Calculated properties

Formula, Space group, Theory, Average electron effective mass [mₑ]
monoclinic RbNaZnS2, #15, r²SCAN+rVV10, 0.29
orthorhombic KNa5Se3, #63, r²SCAN+rVV10, 0.27
RbZn2In2F7, R32, DFT (r2SCAN), 0.68
PdF4, Fdd2, DFT (r2SCAN), 7.10
triclinic C18H28Br2, #2, r²SCAN+rVV10, 4.60
monoclinic LaAcInN3, #11, DFT (r2SCAN), 0.96
monoclinic Mn2ZrO6, #12, r²SCAN+U, 0.90
inverse spinel nickel gallate, #74, r²SCAN+U, 0.35
monoclinic Li5NbO5, #15, DFT (r2SCAN), 1.10
tetragonal NaAcO2, #141, DFT (r2SCAN), 0.39
monoclinic cobalt metavanadate, #15, r²SCAN+U, 5.80
trigonal Rb2GdTmO4, #164, DFT (r2SCAN), 0.72
rhombohedral KCa3SbO6, #167, DFT (r2SCAN), 0.44
monoclinic Na4CdH6, #9, DFT (r2SCAN), 1.50
monoclinic La2AcPuO8, #10, DFT (r2SCAN), 6.40
tetragonal Fr2MnH5, #107, DFT (r2SCAN), 1.90
monoclinic KTl2WCl8, #10, r²SCAN+U+rVV10, 2.60
K2CoSiO4, Pca21, r²SCAN+U, 0.60
monoclinic TlHgRu2O8, #12, DFT (r2SCAN), 2.70
orthorhombic KAuH2, #62, DFT (r2SCAN), 0.54
GdPtSbO6, P312, DFT (r2SCAN), 2.90
Li6Fe2O7, P-1, r²SCAN+U, 3.20
triclinic PdBr4Cl, #2, r²SCAN+rVV10, 7.40
orthorhombic Rb2Co3Se4, #69, r²SCAN+rVV10, 1.80
C11H10Cu2I2N2S, P-1, r²SCAN+rVV10, 2.30
monoclinic Ca2HgBr6, #12, r²SCAN+rVV10, 0.47
FrBe2F5, C2, DFT (r2SCAN), 0.51
triclinic TeSO5, #2, r²SCAN+rVV10, 6.50
Na2Sr3NpS6, C2/m, r²SCAN+rVV10, 11.00
Fr4PoSe, P4/mmm, r²SCAN+rVV10, 0.27
trigonal Cs3IBr2, #164, r²SCAN+rVV10, 0.38
monoclinic strontium gadolinium tantalate, #12, DFT (r2SCAN), 0.73